{"compound": "hydroxylated α-Al2O3(1-102) (4.1 terminal OH/nm², 4.1 bridging OH/nm²)", "system": "surface Al atom (bonded to 5 O, and to O of the adsorbate; 1.6 Å below the adsorbate-free surface's top heavy atom) beside intact adsorbed EtOH, coverage 0.82 per nm²", "method": "r2SCAN+rVV10", "distance from Al to its nearest bonded O neighbour [Å]": 1.78, "d_max(Al–O) [Å]": 1.99, "interatomic distance of the Al-O bond (substrate to adsorbate) [Å]": 1.93}